formula & case & method & remark & result \\
\hline
hydroxylated α-cristobalite SiO2(101) (single silanols, 4.9 OH/nm²) & band of the O-H stretch of hydrogen-bonded OH bonded to Si (the lower in wavenumber of 2 such; one mode per cell) at the reacting site after the step O-SiMe3* + SiH2(NEt2)2 → O-SiH2(NEt2)* + SiMe3(NEt2) (earlier: SiMe3(NMe2) binds at O-H and loses NMe2 as HNMe2), computational cell 1.6 nm² in area & r2SCAN+rVV10 & the product may have lower forms & average bond length for the stretching mode 1.002 Å; Cartesian interatomic force constant along the bond 31.8 eV/Å²; H-bond length d(H···N) 1.74 Å \\
bare InAs(110) & band of the C-H stretch of CH3 bonded to N (the lower in wavenumber of 2 such; one mode per cell) at the reacting site after the step SiMe3(NMe2) → SiMe3* + NMe2*, 1.6 nm² cell & rev-vdW-DF2 & the product may have lower forms & average bond length for the stretching mode 1.115 Å \\
bare Ru(0001) & band of the C-C stretch of CH bonded to two C and two Ru (mixed with the bend of CH bonded to two C and Ru; the higher in wavenumber of 2 such; one mode per cell) at the reacting site after the step RuCp2 → C10H9Ru* + H* (RuCp2 dissociates at a C-H bond of a ring), 1.0 nm² cell & r2SCAN+rVV10 & the product may have lower forms & average bond length for the stretching mode 1.499 Å; Cartesian interatomic force constant along the bond 15.5 eV/Å²; contribution of the assigned motion to the band 33 % \\
OH-terminated α-Al2O3(0001) with 15.3 bridging OH nm⁻² & band of the antisymmetric C-H stretch of CH3 bonded to Si (the lower in wavenumber of 2 such; 2 modes per cell) at the reacting site after the step O-H* + O-SiMe2(NMe2)* → (O)2SiMe2* + HNMe2 (earlier: SiMe2(NMe2)2 binds at O-H and loses NMe2 as HNMe2), computational cell 1.4 nm² in area & r2SCAN+rVV10 & the product may have lower forms & average bond length for the stretching mode 1.096 Å; Cartesian interatomic force constant along the bond 29.6 eV/Å² \\
fully OH-passivated Si(111) (one group on each first-layer atom) & band of the Si-O stretch of OH bonded to Si (5 modes per cell) at the reacting site before the step O-H* + MoO2Cl2 → O-MoO2Cl* + HCl, computational cell 1.2 nm² in area & DFT (PBEsol) & an idealized termination & average bond length for the stretching mode 1.680 Å \\
hydroxylated monoclinic HfO2(-111), with 2.3 terminal OH and 2.3 bridging OH per nm² & band of the Mo-O stretch of OH bonded to Hf and Mo (one mode per cell) at the reacting site after the step O-MoF5* + H2O → O-MoF4(OH)* + HF (earlier: MoF6 binds at O-H and loses F as HF), 1.3 nm² cell & r2SCAN+rVV10 & other bonds also changed, which the equation doesn't show; the product may have lower forms & average bond length for the stretching mode 2.009 Å; Cartesian interatomic force constant along the bond 11.0 eV/Å²; contribution of the assigned motion to the band 24 % \\
amorphous InGaZnO4 surface model (OH coverage = 6.9 nm⁻²) & band of the O-H stretch of hydrogen-bonded OH bonded to In and Zn (one mode per cell) at the reacting site before the step O-H* + AlMe3 → O-AlMe2* + CH4, computational cell 1.2 nm² in area & r2SCAN+rVV10 & one small patch, and a learned potential made the glass & average bond length for the stretching mode 0.968 Å; Cartesian interatomic force constant along the bond 47.0 eV/Å²; H-bond length d(H···O) 2.15 Å \\
bare Mo(110) & band of the C-H stretch of CH2 bonded to C and three Mo (the lower in wavenumber of 2 such; one mode per cell) at the reacting site after the step Et* → CH2=CH2* + H* (earlier: Et is adsorbed alone), 1.1 nm² cell & DFT (PBEsol) & the product may have lower forms & average bond length for the stretching mode 1.166 Å \\
β-Si3N4(10-10) with 4.5 NH2 and 4.5 NH per nm² & band of the free N-H stretch of hydrogen-bonded NH2 bonded to Hf and Si (one mode per cell) at the reacting site after the step N-H* + Hf(NMe2)4 → N-Hf(NMe2)3* + HNMe2, 1.3 nm² cell & DFT (PBEsol) & the product may have lower forms & average bond length for the stretching mode 1.030 Å \\
pristine Ir(111) & band of the antisymmetric Si-C stretch of CH3 bonded to Si (mixed with the rock of CH3 bonded to Si; 2 modes per cell) at the reacting site after the step SiHMe3 → SiMe3* + H*, computational cell 1.0 nm² in area & DFT (PBEsol) & the product may have lower forms & average bond length for the stretching mode 1.883 Å \\
uncovered GaAs(110) & band of the symmetric C-H stretch of CH3 bonded to N (2 modes per cell) at the reacting site after the step SiMe3(NMe2) → SiMe3* + NMe2*, computational cell 1.4 nm² in area & rev-vdW-DF2 & the product may have lower forms & average bond length for the stretching mode 1.112 Å \\
bare Au(111) & band of the symmetric C-H stretch of CH3 bonded to N (2 modes per cell) at the reacting site after the step SiMe3(NMe2) → SiMe3* + NMe2*, 1.2 nm² cell & r2SCAN+rVV10 & the real surface's full reconstruction is left out; the product may have lower forms & average bond length for the stretching mode 1.099 Å; Cartesian interatomic force constant along the bond 27.7 eV/Å² \\